Task: estimate the ωB97M-V//r2SCAN+rVV10 result for H₂O₂ on the (0001) face of β-Si₃N₄ with surface densities of 6.0 nm⁻² F and 6.0 nm⁻² NH (coverage 0.67 per nm², intact) (remark: not checked against measurements).
Answer: binding energy to the surface (negative if bound) -0.55 eV

Q: What does RPBE//r2SCAN+rVV10 give for rearranged F-containing amorphous Al₂O₃ after replacement of 5.4 O/nm² with 2 F each (1.11 nm² cell) (remark: a rebuilt layer, which a real surface needn't reach; one patch of a glass that a learned potential made)?
A: The vacuum level shift relative to the unmodified surface, referenced to the electrostatic potential deep in the slab is -0.20 eV.

Task: estimate the r2SCAN-D4//ωB97X-D3(BJ) result for the electron-induced dipolar dissociation of gaseous SiH₂(OH)₂ into SiH₂(OH)⁺ and OH⁻ (remark: not checked against measurements).
Answer: thermochemical threshold at 0 K 11.21 eV

Task: estimate the LAK on r2SCAN geometries result for a Zn atom (bonded to 5 O; 3.82 Å from the defect) at interstitial H (charge -1; as H on metal; nearest metals In at 1.9 Å, In at 1.9 Å, Ga at 2.8 Å, Ga at 2.8 Å and Zn at 3.2 Å) in a-InGaZnO₄ (remark: such values missed their lab check; a learned potential made the glass; usually not the lowest form at this charge; includes a lasting rearrangement of the glass).
Answer: ⁶⁷Zn quadrupole coupling constant (C_Q) 19.0 MHz

Task: estimate the DFT-r2SCAN result for HfO₂, polar orthorhombic Pca21 structure, O sublattice 3.12% vacant with no charge compensation ((001) film at 0% biaxial strain, Hf32O62 cell) (remark: not checked against measurements).
Answer: computed energy band gap (counting any defect levels) 1.58 eV

Task: estimate the ωB97M-V//ωB97X-D3(BJ) result for the gas-phase dissociation EtSH⁺ → C2H5 + SH⁺ (parent molecule: ethanethiol) (remark: not checked against measurements).
Answer: energy change on dissociation at 0 K 4.35 eV

Task: estimate the HSE06 on r2SCAN geometries result for an O atom (bonded to 1 Ga and 2 Zn; 3.41 Å from the defect) at an O vacancy holding one H (charge -1; as H on metal; the missing O was bonded to 4 In; nearest metals In at 1.7 Å, In at 2.2 Å, In at 2.3 Å, In at 2.6 Å and In at 3.7 Å) in amorphous In-Ga-Zn oxide (In:Ga:Zn = 5:1:6) (remark: such values missed their lab check; a learned potential made the glass; it may ionize in a larger cell; metals trap two of the electrons, and in HSE06 such forms are almost never as stable as charge +1).
Answer: ¹⁷O quadrupolar coupling constant C_Q 4.12 MHz

Q: What does PBE0-D3(BJ)//ωB97X-D3(BJ) give for gaseous Zn(NHMe) (name: (methylamido)zinc) (remark: not checked against measurements; a ground state's spin is unsure; the ion is at best metastable)?
A: The adiabatic ionization energy (AIE) is 7.63 eV.

Task: estimate the r2SCAN+rVV10 result for InMe3 adsorbed on amorphous SiO2 with 4.1 OH per nm² (coverage 0.69 per nm², intact) (remark: one small patch, and a learned potential made the glass; the surface is metastable, as it has a lower form).
Answer: Bader net charge on the adsorbed molecule or its fragments 0.04 e and VL shift upon adsorption -0.20 eV

Task: estimate the ωB97M-V/SMD//B3LYP-D4 result for Si-F hydrolysis of Si(OSiH₃)₂(OH)-F (fluorinated SiO₂ cluster model, aqueous, HF-assisted) (3 further explicit waters, etchant at 1 mol/L, associative path) (remark: this method missed its lab check).
Answer: electronic energy of the product complex relative to the isolated reactants -21.6 kJ mol⁻¹

Task: estimate the LC-ωPBE-D3(BJ)/SMD//B3LYP-D4 with no outer waters and a literature proton hydration energy result for the aqueous equilibrium [Mg(NH3)(H2O)5]²⁺ ⇌ [Mg(NH3)(OH)(H2O)4]⁺ + H⁺ (remark: the same calculation in ωB97M-V/SMD missed its lab check; the method's mean absolute error on like measurements is 4.1 log units).
Answer: pKa value at 25 °C 13.4

Q: What does DFT-r2SCAN give for interstitial H in amorphous Ga-Zn oxide (Ga:Zn = 1:5) (150-atom sample no. 2, Fermi level at the conduction band minimum, against ½H2) (remark: a learned potential made the glass; not checked against measurements)?
A: The lowest defect formation energy over all sites, charge state +1 is -1.08 eV and the energy of formation at the most favourable site (charge -1, only the hydride included at -1) is 0.06 eV.